First-principles data

Zn3AgRh2 in No. 123 / HSE06 / lowest optical phonon at the zone centre (negative if imaginary): 92.15 cm⁻¹
Ca3Cu2O5 in Immm / PBEsol / energy of formation: -2.09 eV per atom
Sr2CN2I2 in No. 12, lattice parameters set to Ba2CN2I2 values / vdW-DF-C09 / computed smallest direct gap: 3.987 eV
HfNi2Si2 in I4/mmm / r2SCAN / resistivity times mean free path, ρλ (along c): 7.122 10⁻¹⁶ Ω m²
Ta3Rh5 in Cmmm / HSE06 / volume: 15.1 Å³ per atom
Sn2CdSe2Te in No. 156, ε_biax = +3% in the (0001) plane, all other strains zero / HISS+SOC / computed smallest direct gap: 0.593 eV / energy relative to the unstrained cell: 14.76 meV/atom / mean in-plane stress, positive in tension: 2.620 GPa
La4Sc4SeS in C2/m / r2SCAN / volume: 28.1 Å³ per atom
ZrAu3NaTe4 in No. 215 / r2SCAN / energy of formation: -0.55 eV per atom
KRbLaYTe4 in P2/m / PET-OMat-S (machine-learned potential) / volume: 39.1 Å³ per atom
WMo in C2/m / PBEsol / computed band gap: 0.00 eV
chalcopyrite ZnSiN2 / PET-OMAD-S (machine-learned potential) / elastic constant C44: 156.7 GPa / Poisson's ratio (Hill average): 0.268 / longitudinal speed of sound in a polycrystal: 8.431 km/s / transverse speed of sound in a polycrystal: 4.748 km/s / elastic Debye temperature: 724.2 K
LiSc2NbO6 in R3 / PBEsol / static permittivity: 21.0